Computed values

## beta-trisilicon tetranitride (space group P6₃/m), Si-site Pt (Pt_Si), charge -3, spin 1/2, about C1 symmetry, nucleus: N with 3 Si at 1.72 to 1.77 Å, 3.13 Å from the atom with the most spin
r2SCAN on HSE06 geometries results
remark: in a test radical the isotropic part was over 25% off the all-electron value
isotropic ¹⁴N hfcc: 8.35 MHz
¹⁴N anisotropic hyperfine constant b (A∥ = a + 2b): 1.79 MHz

## silicon oxidation by aqueous HOCl in the cluster approximation (Si-Si bond of Si(OH)₃-SiH₃), 1 M etchant, 3 extra explicit solvent waters, competing path to the lowest found, oxidation in multiple steps
r2SCAN-D4/SMD//B3LYP-D4 results
remark: this method missed its lab check
free energy of activation ΔG_act (25 °C, max. rise from reactants or any prior minimum): 53.8 kJ/mol

## monoclinic HfO2 (space group P21/c), interstitial C, net spin 1 μB at charge +3 and 0 μB at charge +2, in a metastable form at charge +2
HISS results
remark: one charge is never the lowest (negative U)
mass-weighted displacement ΔQ between charge states +3 and +2: 3.36 amu^½ Å
maximum atomic displacement between charge states +3 and +2: 0.31 Å

## IGZO (space group R3m), vacancy on In's site, ordered model, q = -3, n_def = 1×10²⁰ cm⁻³, T = 300 K, BTE-RTA without phonon-carrier scattering
r2SCAN + T-matrix and Boltzmann transport results
remark: this method missed its lab check on dopants that give free carriers; the defect's scattering is probably a little low; the real, disordered material conducts heat much less well; a lower structure may have been missed; this charge state may not be the stable one
phonon frequency f_50 at 50% of the accumulated κph: 1.3 THz
phonon mean-free-path threshold below which 50% of heat conduction occurs: 200 nm

## (101) face of alpha-cristobalite SiO₂ carrying 4.9 hydroxyls per square nanometre as single silanols, surface O atom (bonded to Si, and to W of the adsorbate; 0.1 Å above the adsorbate-free surface's top heavy atom) beside the adsorbed product of the step O-H* + WF6 → O-WF5* + HF, coverage = 0.61/nm2
r2SCAN+rVV10 results
remark: the product may have lower forms
bond length d(O-Si): 1.65 Å
surface–adsorbate O–W bond length: 1.83 Å

## polar Pca2₁ phase of Hf₀.₅Zr₀.₅O₂ with 3.12 cat.% Gd and F on 1.56% of anion sites, fully relaxed Zr₁₆Hf₁₅GdO₆₃F supercell, one special quasi-random structure
DFT (PBEsol) results
remark: not checked against measurements
ε∞ (mean): 5.28

## one Au atom on free-standing graphene with a four-atom vacancy (one C plus its three nearest neighbours removed) whose 6 rim atoms each carry one H, as adsorbed, periodic sheet model with 74 atoms
r2SCAN+rVV10 results
work function on the adatom side of the sheet: 4.34 eV

## gas-phase dissociative ionization e⁻ + SiH3(NHtBu) → SiH2(NHtBu)⁺ + H + 2 e⁻
r2SCAN-D4//ωB97X-D3(BJ) results
remark: not checked against measurements
0 K thermochemical limit for the reaction: 9.94 eV

## tetragonal (P4mm) BaTiO₃(001) sandwiched between short-circuited Al(001) electrodes, 16 cation planes thick, ending in TiO2 below and BaO above, fcc Al strained to fit the film, abrupt single-domain model, polarized toward the top interface, polarity named as it started, planes counted from the interface that the polarization points away from
r2SCAN+rVV10 results
remark: not checked against measurements; the film lost most of its polarization as it relaxed; an electrode reconstructed
DOS at the Fermi level in cation layer 1: 0.87 per eV per cation
DOS at the Fermi level in cation layer 2: 0.012 per eV per cation
DOS at the Fermi level in cation layer 3: 0.61 per eV per cation
DOS at the Fermi level in cation layer 4: 0.0080 per eV per cation
DOS at the Fermi level in cation layer 5: 0.61 per eV per cation
DOS at the Fermi level in cation layer 6: 0.0097 per eV per cation

## the reaction Al(CH3)2Cl* → Al(CH3)2* + Cl* on W(110)
harmonic transition-state theory on optB88-vdW//rev-vdW-DF2 results
remark: the same calculation in rev-vdW-DF2 missed its lab check on barriers; it probably has a faster way to split
lg(k_fwd/s⁻¹) at 200 °C: 12.3
lg(k_fwd/s⁻¹) at 300 °C: 12.3
lg(k_fwd/s⁻¹) at 400 °C: 12.4
log10 of the backward rate constant in site⁻¹ s⁻¹ at 300 °C and unit coverages: 9.9
log10 of the reactive sticking probability at 300 °C: 0.0

## Cu at the Ir(111)/TiN(111) coincidence interface with Ti-terminated TiN, one impurity atom per 1.02 nm², near-coincidence match of 16:13 surface cells, in-plane rotation 13.9°, misfit accommodated by straining TiN 0.8% and 0.8%
RPBE results
remark: the same calculation in r2SCAN missed its lab check; an idealized interface, with no sites tried inside the TiN; the conductor would break within itself first
effect of solute on work of separation, per solute atom, Rice-Wang (positive = cohesion-enhancing, negative = embrittling), Ir-side fracture surface carrying the solute: -0.23 eV

## borosilicate glass with four B to 15 Si (modelled as Si30B8O72), reaction B-O + HF → B-F + H-O of one molecule with one B-O bond, at one 1.36 Å bond picked as typical, with the attacked B bonded to 3 O, and the leaving O to 1 B and 1 Si at an angle of 145° to the bond
r2SCAN+rVV10 results
remark: the glass is a bond-switching model; the attacked bond doesn't fully break
ΔE_ZPE at the TS (vs. free gas + empty glass): -0.02 eV
zero-point vibrational energy correction to the reaction energy (isolated molecule and bare glass as reactants): 0.11 eV

## gas-phase reaction Ni(dmamp)2 → Ni(dmamp) + dmamp, dmamp: 1-dimethylamino-2-methyl-2-propoxo
a collision-limit estimate on ωB97M(2)//PBE0-D3(BJ) results
remark: not checked against measurements; a ground state's spin is unsure
common logarithm of an upper bound on the high-pressure-limit rate constant in s⁻¹ at 200 °C: -29.6
common logarithm of an upper bound on the high-pressure-limit rate constant in s⁻¹ at 300 °C: -20.4
common logarithm of an upper bound on the high-pressure-limit rate constant in s⁻¹ at 400 °C: -14.0

## Ba,Nb-codoped polar orthorhombic HfO₂ (Pca2₁) with 3.12% Ba and 6.25% Nb on the cation sites, cell and ions relaxed to zero stress, single Hf₂₉Nb₂BaO₆₄ SQS cell, single-domain state, 1 along the long axis, 3 along P measured from the fluorite phase
r2SCAN+rVV10 results
clamped-ion piezoelectric stress constant e33: 0.62 C m⁻²
e33 − e33^(0), with e33^(0) the clamped-ion term: -2.13 C m⁻²
C33 (clamped-ion): 442 GPa

## gas-phase reaction NbF5(SMe2) → NbF5 + Me2S
r2SCAN-D4//PBE0-D3(BJ) results
remark: not checked against measurements
reaction enthalpy for bond cleavage at 298 K: 87.3 kJ/mol

## SiGe (space group F-43m) doped with 8.7×10²⁰ cm⁻³ Al occupying 3.7% of the Ge sublattice, non-SOC calculation, ordered alloy host at its undoped r2SCAN lattice constants, periodic neutral impurity array
TASK on r2SCAN geometries results
remark: not checked against measurements
relative band velocity at EF (doped/undoped, with the dopant-array band-folding correction): 0.98
unfolded spectral weight at the Fermi wave vector kF: 92 %
Al character of the band at the Fermi surface: 3.3 %
pre-doping band weight on the replaced atom at EF: 2.2 %

## amorphous In-Ga oxide (In:Ga = 3:1), O atom (bonded to 1 In and 2 Ga; 2.64 Å from the defect) at interstitial H (charge +1; as a hydroxyl; nearest metals In at 2.4 Å, Ga at 2.6 Å, In at 2.7 Å, In at 2.9 Å and Ga at 3.2 Å)
DFT (r2SCAN) results
remark: not checked against measurements; a learned potential made the glass; without the cell's charged background, about 0.2 eV higher per unit of positive charge; with the core hole its sign may differ
initial-state oxygen 1s core-electron binding energy minus its mean value in the film without defects: 0.25 eV
O 1s binding energy shift without final-state effects, relative to the same atom in the absence of the defect: 0.23 eV

## otherwise H-covered 4H-SiC(0001) with bilayer steps, reaction C2H5* → H* + C2H4(g) (β-hydride elimination; the group's β H atom goes to the C atom that bore the alkyl) at two neighbouring atoms of a step's edge (C-C2H5 and C-H), 2.62 nm² cell
HSE06-D3(BJ)//r2SCAN+rVV10 results
remark: not checked against measurements; a lower path may exist
reaction barrier: 3.65 eV
reverse reaction barrier relative to the adsorbed product state: 3.25 eV

## Cu(C₅H₇O₂)(H₂O)₄⁺ (aq), octahedral, doublet, ligand bound by 2 carbonyl O; ligand, in any protonation state: acetylacetonate
ωB97M-V/SMD//B3LYP-D4 with no outer waters results
Wiberg bond order from Cu to the ligand's carbonyl O: 0.25
lowest Wiberg index between copper and an aqua ligand: 0.06
maximum Cu–OH₂ Wiberg bond index: 0.15

## CH₃CH₂C(C)O(a) → CH₃CHC(C)O(a) + H(a) on the Mo(321) facet
harmonic transition-state theory on rev-vdW-DF2 results
remark: this method missed its lab check on barriers
lg(k_fwd/s⁻¹) at 200 °C: 8.5
lg(k_fwd/s⁻¹) at 300 °C: 9.3
lg(k_fwd/s⁻¹) at 400 °C: 9.8
log10 of the backward rate constant in site⁻¹ s⁻¹ at 300 °C and unit coverages: 6.5

## pair of neutral K and Re atoms in vacuum, energies in the center-of-mass system, collision at zero impact parameter, lowest state found
scalar-relativistic CCSD(T) results
remark: not checked against measurements; lacks spin-orbit coupling, which matters here; less sure, as one determinant describes the pair poorly
closest-approach distance at 1 eV: 2.449 Å

## gaseous Sb(NH2)⁻, anion of: amidoantimony
ωB97M-V//ωB97X-D3(BJ) results
ground-state multiplicity: 2

## porous organosilicate glass (SiCOH) with two methyl groups to three Si (modelled as Si27C18O45H54), reaction Si-CH3 + H2 → Si-H + CH4 of one molecule with one Si-CH3 bond, at one 1.84 Å bond picked for a low transition state, with the attacked Si bonded to 3 O and 1 C, and the leaving C to 3 H and 1 Si at angles of 109°, 111° and 112° to the bond, at the transition state
r2SCAN+rVV10 results
remark: the glass is a bond-switching model; other bonds change too
imaginary wavenumber ν̃‡ with the spectator glass atoms fixed: 1253 cm⁻¹
Si–C distance for the scissile bond (attacked to departing atom): 2.17 Å
d(Si–H) between the attacked atom and the attacking atom from the molecule: 1.67 Å
distance d(H–H) between the molecule's attacking atom and the atom being transferred: 1.13 Å
interatomic distance between the departing C and the migrating H: 1.36 Å

## shorted thin-film capacitor of wurtzite-structured GaN(0001) with Ti-terminated TiN(111) as top and bottom electrodes, 8 cation layers thick, rock-salt TiN strained to match the film, abrupt interfaces, single domain
RPBE on r2SCAN+rVV10 geometries results
remark: the same calculation in HSE06 missed its lab check; the electrode is strained by up to 6.6%; carriers spilled into the film in r2SCAN+rVV10, so barriers and fields reflect a pinned band edge, not the interface; in GaN, electron barriers came out too high and hole barriers too low
electron barrier height for polarization directed away from the interface: -0.09 eV
electron SBH at the interface on the head side of the polarization vector: 0.58 eV
p-type SBH (polarization away from the interface): 2.10 eV
hole Schottky barrier height with polarization pointing toward the interface: 1.43 eV